Computed values

According to DFT (LDA), LaAgOSe in P4/nmm, No. 129 has a mean atomic volume of 18.5 Å3/atom.